Within r2SCAN molecular dynamics, the recoil ejection of As from the surface of pristine GaAs(110) (kick 25° from the outward normal at a random open azimuth to the As atom, which has 3 As-Ga bonds to the surface and is outermost, 1.35 nm² cell at 0 K, one trajectory after a recoil of 9.215 eV) is found to have an elevation of As relative to its starting height at an elapsed time of 123.11 fs of 3.51 angstrom, an elevation of As relative to its starting height at an elapsed time of 159.6 fs of 4.05 angstrom and an elevation of As relative to its starting height at an elapsed time of 194.37 fs of 4.51 angstrom.